DFT results

Mo2N [I41/amd], free-standing 0.64 nm thick (100) film, 3 atomic layers, 300 K, current along [010], by projection on atomic spheres
functional: r2SCAN
relative contribution of atomic layer 1 from the top (molybdenum and nitrogen) to the ballistic conductance: 39.5 %
relative contribution of atomic layer 2 from the top (molybdenum and nitrogen) to the ballistic conductance: 21.0 %

platinum silicide [Pnma], freestanding 0.84 nm thick membrane with (100) surface orientation, made, atomic layers: 12, termination: Si on Pt (both surfaces), as-cut outer layer spacing: 0.96 Å, temperature: 300 K, current direction: [010], projection: atomic spheres
functional: r2SCAN
proportion of the total ballistic conductance G_bal in atomic plane 1 from the top (a plane of silicon): 5.1 %
proportion of the total ballistic conductance G_bal in atomic plane 2 from the top (a plane of platinum): 13.4 %
proportion of the total ballistic conductance G_bal in atomic plane 3 from the top (a plane of platinum): 14.1 %
proportion of the total ballistic conductance G_bal in atomic plane 4 from the top (a plane of silicon): 4.0 %
proportion of the total ballistic conductance G_bal in atomic plane 5 from the top (a plane of silicon): 3.4 %
proportion of the total ballistic conductance G_bal in atomic plane 6 from the top (a plane of platinum): 10.1 %

gold [Fm-3m], freestanding 0.71 nm thick membrane with (111) surface orientation, made, thickness 3 ML, temperature 300 K, current direction [10-1], resolved by atomic-sphere weights
functional: r2SCAN
layer-resolved ballistic conductance fraction (layer 1 from the top): 34.9 %
layer-resolved ballistic conductance fraction (layer 2 from the top): 30.1 %

iridium [Fm-3m], freestanding 1.09 nm thick membrane with (110) surface orientation, made, 8 atomic layers thick, top surface covered by an ordered fluorine overlayer at 9.5 atoms nm⁻², T = 300 K, current ∥ [1-10], from atomic-sphere projections
functional: r2SCAN
remark: magnetic here, unlike the bulk, perhaps spuriously; functionals differ widely on its moments
fraction of the ballistic conductance carried by the adsorbed F atoms: 1.5 %
layer-resolved ballistic conductance fraction (layer 1 from the top): 13.5 %
layer-resolved ballistic conductance fraction (layer 2 from the top): 12.8 %
layer-resolved ballistic conductance fraction (layer 3 from the top): 9.9 %
layer-resolved ballistic conductance fraction (layer 4 from the top): 11.7 %
layer-resolved ballistic conductance fraction (layer 5 from the top): 11.2 %

cobalt monosilicide [P2_13], freestanding 1.1 nm thick membrane with (100) surface orientation, made, film of 20 atomic layers, two mixed Co/Si surfaces cut 1.32 Å above the underlying Co/Si layer, current along the more poorly conducting in-plane <100> direction at 300 K, site-projected using atomic spheres
functional: r2SCAN
remark: magnetic here, unlike the bulk, perhaps spuriously; functionals differ widely on its moments
proportion of the total ballistic conductance G_bal in atomic plane 1 from the top (a plane of silicon): 1.4 %
proportion of the total ballistic conductance G_bal in atomic plane 2 from the top (a plane of cobalt): 17.2 %
proportion of the total ballistic conductance G_bal in atomic plane 3 from the top (a plane of cobalt): 15.3 %
proportion of the total ballistic conductance G_bal in atomic plane 4 from the top (a plane of silicon): 0.4 %
proportion of the total ballistic conductance G_bal in atomic plane 5 from the top (a plane of silicon): 0.5 %
proportion of the total ballistic conductance G_bal in atomic plane 6 from the top (a plane of cobalt): 11.2 %

W [Im-3m], free-standing 0.67 nm thick (110) film, 3 atomic layers, with 7 H atoms/nm² adsorbed in an ordered layer on the top face, 300 K, current along [1-1-1], by projection on atomic spheres
functional: r2SCAN
fraction of the ballistic conductance carried by the adsorbed H atoms: 0.3 %
layer-resolved ballistic conductance fraction (layer 1 from the top): 36.9 %
layer-resolved ballistic conductance fraction (layer 2 from the top): 19.6 %
layer-resolved ballistic conductance fraction (layer 3 from the top): 43.2 %

nickel disilicide [Fm-3m], freestanding 0.62 nm thick membrane with (111) surface orientation, made, 6-atomic-layer slab, Si-terminated on both sides, unrelaxed spacing of 0.78 Å to the subsurface Ni layer, ordered N adlayer (8 atoms/nm²) on the top surface, T = 300 K, transport along [10-1], projected onto atomic spheres
functional: r2SCAN
remark: the adsorbed layer is unstable against desorbing as molecules
proportion of the total ballistic conductance G_bal in atomic plane 6 from the top (a plane of silicon): 5.8 %

copper [Fm-3m], isolated [100] nanowire with a diameter of 1.68 nm, made, 69 atoms per unit cell, T = 300 K, transport along the wire axis, projected onto atomic spheres
functional: r2SCAN
remark: the k-mesh may miscount a channel
proportion of the total ballistic conductance G_bal on atoms with reduced coordination: 44.0 %

tungsten disilicide [I4/mmm], freestanding 1.95 nm thick membrane with (001) surface orientation, made, atomic layers: 15, termination: Si on W (both surfaces), as-cut outer layer spacing: 1.29 Å, temperature: 300 K, current direction: [010], projection: atomic spheres
functional: r2SCAN
proportion of the total ballistic conductance G_bal in atomic plane 7 from the top (a plane of silicon): 0.6 %
proportion of the total ballistic conductance G_bal in atomic plane 8 from the top (a plane of tungsten): 9.7 %

rhodium [Fm-3m], isolated [100] nanowire with a diameter of 0.98 nm, made, 21 atoms per unit cell, T = 300 K, transport along the wire axis, projected onto atomic spheres
functional: r2SCAN
remark: magnetic here, unlike the bulk, perhaps spuriously; functionals differ widely on its moments
proportion of the total ballistic conductance G_bal on atoms with reduced coordination: 82.0 %

PtAl [P2_13], freestanding 0.98 nm thick membrane with (100) surface orientation, made, film of 8 atomic layers, two mixed Al/Pt surfaces cut 0.92 Å above the underlying Al/Pt layer, current along the more poorly conducting in-plane <100> direction at 300 K, site-projected using atomic spheres
functional: r2SCAN
relative contribution of atomic layer 7 from the top (aluminum and platinum) to the ballistic conductance: 14.5 %
relative contribution of atomic layer 8 from the top (aluminum and platinum) to the ballistic conductance: 14.7 %

Ru [P63/mmc], free-standing 0.64 nm thick (0001) film, 3 atomic layers, with 7.9 F atoms/nm² adsorbed in an ordered layer on the top face, 300 K, current along [11-20], by projection on atomic spheres
functional: r2SCAN
fraction of the ballistic conductance carried by the adsorbed F atoms: 2.2 %
layer-resolved ballistic conductance fraction (layer 1 from the top): 37.7 %
layer-resolved ballistic conductance fraction (layer 2 from the top): 19.7 %
layer-resolved ballistic conductance fraction (layer 3 from the top): 40.3 %

NiAl [Pm-3m], free-standing 1.07 nm thick (111) film, 13 atomic layers, both faces Al-terminated, with 7.1 F atoms/nm² adsorbed in an ordered layer on the top face, 300 K, current along [10-1], by projection on atomic spheres
functional: r2SCAN
proportion of the total ballistic conductance G_bal in atomic plane 12 from the top (a plane of nickel): 10.0 %
proportion of the total ballistic conductance G_bal in atomic plane 13 from the top (a plane of aluminum): 1.7 %

ruthenium aluminide [Pm-3m], isolated [100] nanowire with a diameter of 1.47 nm, made, periodic Al19Ru19 cell of 38 atoms, current parallel to the wire at 300 K, weighted by atomic-sphere projections
functional: r2SCAN
remark: magnetic here, unlike the bulk, perhaps spuriously; functionals differ widely on its moments; the k-mesh may miscount a channel
proportion of the total ballistic conductance G_bal on atoms with reduced coordination: 56.0 %

cobalt [P6_3/mmc], isolated [10-10] nanowire with a diameter of 0.93 nm, made, 28 atoms per unit cell, T = 300 K, transport along the wire axis, projected onto atomic spheres
functional: PBEsol
proportion of the total ballistic conductance G_bal on atoms with reduced coordination: 74.0 %

scandium trialuminide [Pm-3m], freestanding 0.61 nm thick membrane with (100) surface orientation, made, 3 atomic layers thick, Al-terminated top and bottom, top side covered with 6 ordered O adatoms per nm², current in the [010] direction at 300 K, site-projected within atomic spheres
functional: r2SCAN
fraction of the ballistic conductance carried by the adsorbed O atoms: 9.1 %
proportion of the total ballistic conductance G_bal in atomic plane 1 from the top (a plane of aluminum): 12.2 %
relative contribution of atomic layer 2 from the top (aluminum and scandium) to the ballistic conductance: 53.9 %
proportion of the total ballistic conductance G_bal in atomic plane 3 from the top (a plane of aluminum): 24.8 %

rhodium aluminide [Pm-3m], isolated [110] nanowire with a diameter of 0.98 nm, made, periodic Al12Rh12 cell of 24 atoms, current parallel to the wire at 300 K, weighted by atomic-sphere projections
functional: r2SCAN
proportion of the total ballistic conductance G_bal on atoms with reduced coordination: 91.0 %

CoSi2 [Fm-3m], free-standing 1.24 nm thick (100) film, 9 atomic layers, both faces Si-terminated, with 7.1 H atoms/nm² adsorbed in an ordered layer on the top face, 300 K, current along [011], by projection on atomic spheres
functional: r2SCAN
proportion of the total ballistic conductance G_bal in atomic plane 6 from the top (a plane of cobalt): 15.1 %
proportion of the total ballistic conductance G_bal in atomic plane 7 from the top (a plane of silicon): 4.1 %
proportion of the total ballistic conductance G_bal in atomic plane 8 from the top (a plane of cobalt): 21.1 %
proportion of the total ballistic conductance G_bal in atomic plane 9 from the top (a plane of silicon): 10.6 %

molybdenum phosphide [P-6m2], isolated [2-1-10] nanowire with a diameter of 1.21 nm, made, periodic Mo13P13 cell of 26 atoms, current parallel to the wire at 300 K, weighted by atomic-sphere projections
functional: r2SCAN
remark: magnetic here, unlike the bulk, perhaps spuriously; functionals differ widely on its moments; the k-mesh may miscount a channel
proportion of the total ballistic conductance G_bal on atoms with reduced coordination: 58.0 %

rhodium silicide [Pnma], freestanding 0.32 nm thick membrane with (001) surface orientation, made, atomic layers: 4, termination: Si on Rh (both surfaces), as-cut outer layer spacing: 0.93 Å, temperature: 300 K, current direction: [010], projection: atomic spheres
functional: r2SCAN
remark: the relaxation wasn't fully converged; magnetic here, unlike the bulk, perhaps spuriously; functionals differ widely on its moments
proportion of the total ballistic conductance G_bal in atomic plane 1 from the top (a plane of silicon): 10.4 %
proportion of the total ballistic conductance G_bal in atomic plane 2 from the top (a plane of rhodium): 39.6 %

titanium monosilicide [Pnma], freestanding 1.25 nm thick membrane with (001) surface orientation, made, [010] transport at 300 K projected on atom-centered spheres, slab of 20 atomic layers, each face cut at a mixed Si–Ti layer 1.13 Å above the next such layer
functional: r2SCAN
proportion of the total ballistic conductance G_bal in atomic plane 7 from the top (a plane of silicon): 0.7 %
proportion of the total ballistic conductance G_bal in atomic plane 8 from the top (a plane of titanium): 7.9 %
proportion of the total ballistic conductance G_bal in atomic plane 9 from the top (a plane of titanium): 8.6 %
proportion of the total ballistic conductance G_bal in atomic plane 10 from the top (a plane of silicon): 0.5 %

aluminum [Fm-3m], isolated [111] nanowire with a diameter of 2.1 nm, made, 151 atoms per unit cell, T = 300 K, transport along the wire axis, projected onto atomic spheres
functional: r2SCAN
remark: the k-mesh may miscount a channel
proportion of the total ballistic conductance G_bal on atoms with reduced coordination: 43.0 %

silver [Fm-3m], isolated [100] nanowire with a diameter of 1.31 nm, made, 32 atoms per unit cell, T = 300 K, transport along the wire axis, projected onto atomic spheres
functional: r2SCAN
proportion of the total ballistic conductance G_bal on atoms with reduced coordination: 61.0 %

platinum [Fm-3m], freestanding 2.94 nm thick membrane with (100) surface orientation, made, thickness 15 ML, temperature 300 K, current direction [011], resolved by atomic-sphere weights
functional: PBEsol
layer-resolved ballistic conductance fraction (layer 1 from the top): 6.3 %
layer-resolved ballistic conductance fraction (layer 2 from the top): 6.8 %
layer-resolved ballistic conductance fraction (layer 3 from the top): 7.0 %
layer-resolved ballistic conductance fraction (layer 4 from the top): 6.5 %
layer-resolved ballistic conductance fraction (layer 5 from the top): 6.6 %
layer-resolved ballistic conductance fraction (layer 6 from the top): 6.7 %